Task: estimate the PBEsol result for CdZn4O5 (Cm) (+1.6% biaxial strain in the (001) plane).
Answer: computed smallest direct gap 0.203 eV